We ran HSE06 on BaPbF4 (P4/mmm) and found that its net spin moment is 0.00 Bohr magnetons per atom.
When S2Se2Tl2Zn (C2) is calculated with optB86b-vdW, the volume per atom is 26.3 Å3/atom.
We ran HSE06 on Ba2PdTe (R-3m) and found that its net spin moment is 0.00 Bohr magnetons per atom.
We ran r2SCAN, of the electrons alone, at long wavelengths on Nowotny–Juza lithium zinc phosphide and found that its birefringence δ is 0.000.